Task: estimate the PBEsol result for ZnO (zinc oxide) (space group I4/m, no. 87).
Answer: lowest optical phonon frequency at Γ (imaginary shown as negative) 70.31 cm⁻¹

Task: estimate the r2SCAN result for Al2Te2BrI (space group Cm, no. 8).
Answer: calculated electronic band gap 2.25 eV

Q: What does PBEsol give for TiGeSi (space group F222, no. 22)?
A: The volume per atom is 14.6 Å³/atom.

Q: What does r2SCAN give for SrPt2Au3 (space group P6/mmm)?
A: The density of electronic states g(E) within roughly 0.2 eV on either side of the Fermi level is 0.386 states/eV per atom, the unscreened plasma energy averaged over polarisation directions is 5.079 eV, the basal-plane Drude plasma energy ħω_p is 4.777 eV, the c-axis Drude plasma frequency is 5.635 eV, the direction-averaged ρλ is 16.95 10⁻¹⁶ Ω m² and the ab-plane ρ × λ is 18.80 10⁻¹⁶ Ω m².

Task: estimate the PBEsol result for MgAg2GeS4 (space group P-42m, no. 111).
Answer: volume per atom 21.7 Å³/atom

Q: What does r2SCAN give for Ni5PdCu2 (space group I4/mmm, no. 139)?
A: The total magnetic moment per atom is 0.40 μB/atom.

In experiments on Cu2CdGeSe4 (I-42m), the band gap is 1.29 eV (stannite, 300 K, indirect).
Q: What does evGW0@r2SCAN give for tetragonal copper cadmium germanium selenide?
A: The calculated electronic band gap is 0.41 eV.

Task: estimate the rVV10 result for Sb4S5 (space group P21) (at 1 GPa).
Answer: volume per atom 27.6 Å³/atom